Task: estimate the transition-state theory on rev-vdW-DF2//r2SCAN+rVV10 result for the reaction Ru(dmbd)(CO)3 → Ru(dmbd)(CO)2* + CO (Ru(dmbd)(CO)3 = tricarbonyl(2,3-dimethylbutadiene)ruthenium) on TiN(111):NH (one NH in each N site of the next layer to grow) (supercell area 0.93 nm², p_gas = 10 Pa) (remark: this method missed its lab check on sticking probabilities; the saddle may be that of another motion).
Answer: Arrhenius E_a of the reaction from the adsorbed state at 250 °C 1.57 eV, log10 of the rate constant from the adsorbed state in s⁻¹ at 250 °C -0.7 and log10 of the reactive uptake coefficient at 250 °C -14.5

Task: estimate the transition-state theory on optB88-vdW//r2SCAN+rVV10 result for the reaction Ru(tmm)(CO)3 → Ru(tmm)(CO)2* + CO* (Ru(tmm)(CO)3 = tricarbonyl(trimethylenemethane)ruthenium) at a full inhibitor layer of aniline (bound by aniline → C6H6N* + ½ H2; 4.0 per nm²), less one molecule per cell, on Ru(0001)-(2×2)-O (0.25 ML, hcp sites) (supercell area 1.76 nm², p_gas = 10 Pa) (remark: not checked against measurements; a higher saddle may lie on the way; from a constrained structure, not a true saddle; the top may be a constrained point on the way into the layer; with estimated vibrations).
Answer: Arrhenius E_a of the reaction from the adsorbed state at 250 °C 0.73 eV, log10 of the rate constant from the adsorbed state in s⁻¹ at 250 °C 2.9, log10 of the backward rate constant (s⁻¹) at 250 °C 7.3 and log10 of the forward turnover frequency in s⁻¹ at 250 °C, neglecting the reverse reaction -0.6

Task: estimate the transition-state theory on r2SCAN+rVV10 result for the reaction MoH2(C5H5)* + H2 → MoH3* + CpH on methylated amorphous SiO2 (a model of SiOCH), with 2.8 Si-CH3 and 1.4 OH per nm², carrying the product of O-H* + MoCp2H2 → O-MoH2(C5H5)* + CpH (supercell area 1.45 nm², p_gas = 10 Pa) (remark: not checked against measurements; a higher saddle may lie on the way; an unconfirmed saddle; one patch of a glass that a learned potential made; the slab may have a lower form).
Answer: Arrhenius E_a of the reaction from the adsorbed state at 250 °C 0.79 eV, log₁₀ of the Arrhenius prefactor for the surface reaction starting from the adsorbed state, in s⁻¹, at 250 °C 12.6, log10 of the rate constant from the adsorbed state in s⁻¹ at 250 °C 4.9 and log10 of the reactive uptake coefficient at 250 °C -25.1

Q: What does transition-state theory on ωB97M-V//r2SCAN+rVV10 give for the reaction O-H* + HfCl4 → O-HfCl3* + HCl at a full inhibitor layer of butyl(dimethylamino)dimethylsilane (bound by SiMe2(nBu)(NMe2) + H* → SiC6H15* + C2H7N; 2.5 per nm²), less one molecule per cell, on amorphous HfO2 with 6.7 OH per 100 Å² of surface (supercell area 1.19 nm², p_gas = 10 Pa) (remark: not checked against measurements; one patch of a glass that a learned potential made; with estimated vibrations)?
A: The Arrhenius E_a of the reaction from the adsorbed state at 250 °C is 1.18 eV, the log10 of the rate constant from the adsorbed state in s⁻¹ at 250 °C is 1.8, the log10 of the backward rate constant (s⁻¹) at 250 °C is 10.4 and the log10 of the reactive uptake coefficient at 250 °C is 0.0.

Q: What does transition-state theory on optB88-vdW//r2SCAN+rVV10 give for the reaction Si2Cl6 → Si(SiCl3)Cl2* + Cl* at a full inhibitor layer of butanethiol (bound by BuSH → C4H9S* + ½ H2; 6.1 per nm²), less one molecule per cell, on pristine W(110) (supercell area 1.48 nm², p_gas = 10 Pa) (remark: not checked against measurements; from a constrained structure, not a true saddle; the reference layer relaxed to a lower form; the top may be a constrained point on the way into the layer; with estimated vibrations)?
A: The Arrhenius E_a of the reaction from the adsorbed state at 400 °C is 1.29 eV, the log10 of the rate constant from the adsorbed state in s⁻¹ at 400 °C is 2.7 and the log10 of the forward turnover frequency in s⁻¹ at 400 °C, neglecting the reverse reaction is -5.6.

Q: What does transition-state theory on rev-vdW-DF2//r2SCAN+rVV10 give for the reaction N-H* + Hf(NMe2)4 → N-Hf(NMe2)3* + HNMe2 (Hf(NMe2)4 = tetrakis(dimethylamido)hafnium) at a full inhibitor layer of butanethiol (bound by BuSH + NH2* → C4H9S* + NH3; 3.4 per nm²), less one molecule per cell, on 2×1 reconstruction of Si(100) with one NH2 and one H coadsorbed on each dimer and NH2 at the same end of every dimer in a row (supercell area 1.18 nm², p_gas = 10 Pa) (remark: not checked against measurements; an unconfirmed saddle; with estimated vibrations)?
A: The Arrhenius E_a of the reaction from the adsorbed state at 250 °C is 0.89 eV, the log10 of the rate constant from the adsorbed state in s⁻¹ at 250 °C is 0.0, the log10 of the backward rate constant (s⁻¹) at 250 °C is 9.7 and the log10 of the reactive uptake coefficient at 250 °C is -12.9.

Q: What does transition-state theory on r2SCAN+rVV10 give for the reaction Ru(tmm)(CO)3 → Ru(CO)3* + tmm* (Ru(tmm)(CO)3 = tricarbonyl(trimethylenemethane)ruthenium) at a full inhibitor layer of butyltrihydroxysilane (bound by Si(nBu)(OH)3 → SiC4H11O3* + ½ H2; 5.4 per nm²), less one molecule per cell, on pristine Cu(111) (supercell area 1.48 nm², p_gas = 10 Pa) (remark: not checked against measurements; a lower path may exist; a surface atom is drawn up, over an unknown barrier; from a constrained structure, not a true saddle; its electronic state is in doubt; the inhibitors move aside, over an unknown barrier; the reference layer relaxed to a lower form; with estimated vibrations)?
A: The Arrhenius E_a of the reaction from the adsorbed state at 250 °C is 4.08 eV, the log₁₀ of the Arrhenius prefactor for the surface reaction starting from the adsorbed state, in s⁻¹, at 250 °C is 13.3, the log10 of the rate constant from the adsorbed state in s⁻¹ at 250 °C is -26.0 and the log10 of the reactive uptake coefficient at 250 °C is -40.5.

Q: What does transition-state theory on rev-vdW-DF2//r2SCAN+rVV10 give for the reaction Mo(CO)6 → Mo(CO)5* + CO* at a full inhibitor layer of butyltrihydroxysilane (bound by Si(nBu)(OH)3 → SiC4H11O3* + ½ H2; 5.2 per nm²), less one molecule per cell, on bare Mo(110) (1.54 nm² cell, gas at 10 Pa) (remark: not checked against measurements; from a constrained structure, not a true saddle; the reference layer relaxed to a lower form; with estimated vibrations)?
A: The Arrhenius E_a of the reaction from the adsorbed state at 250 °C is 4.44 eV, the log10 of the rate constant from the adsorbed state in s⁻¹ at 250 °C is -33.9 and the log10 of the reactive uptake coefficient at 250 °C is -47.7.